interstitial F near the interface of amorphous HfO2 on amorphous In3GaZn2O8, 0.6 Å into the amorphous HfO2 from interface 2, bonded to 1 Hf at charge +1, bonded to 2 Hf at charge -1, Fermi level at the VBM of amorphous In3GaZn2O8, against F2 molecules by r²SCAN (remark: one site in one model; not converged with the cell's size; not checked against measurements) => E_form(q = +1) -1.78 eV
amorphous InGaZnO_x (In/Ga/Zn molar ratio 1/4/1), O atom (bonded to 3 Ga and 1 Zn; 2.60 Å from the defect) at an O vacancy holding two H (charge +2; as one H on metal and a hydroxyl; the missing O was bonded to 1 In, 1 Ga and 1 Zn; nearest metals Ga at 2.0 Å, In at 2.2 Å, Zn at 2.2 Å, Ga at 3.2 Å and Ga at 3.8 Å) by r²SCAN (remark: not checked against measurements; a learned potential made the glass; without the cell's charged background, about 0.2 eV higher per unit of positive charge; with the core hole its sign may differ) => initial-state chemical shift of the O 1s binding energy from its mean in the defect-free film 0.65 eV, initial-state O 1s core-level shift (CLS) from the same atom's binding energy in the pristine structure 0.41 eV
product complex for the gas-phase ligand-exchange reaction Nb(CH3O)5 + AlCl3 → Nb(CH3O)4Cl + Al(CH3O)Cl2, 2S+1 = 1 by r2SCAN-D4//ωB97X-D3(BJ) (remark: not checked against measurements) => relative enthalpy ΔH at 298 K (isolated reactants taken as zero) -242.9 kJ mol⁻¹
aqueous cleavage of the Si-H bond of Si(OSiH3)(SiH3)2-H (a cluster model of silicon's native oxide) by acid hydrolysis with H3O⁺, reactants plus 3 explicit H2O, etchant conc. 1 M, direct non-adduct route by LC-ωPBE-D3(BJ)/SMD//B3LYP-D4 (remark: this method missed its lab check; a structure keeps a stray imaginary mode; probably too high, as the hydronium must stay beside the bond) => ΔGTS relative to the free reactants at 25 °C (Si–O formed, Si–H broken, 3 H transferred) 128.7 kJ mol⁻¹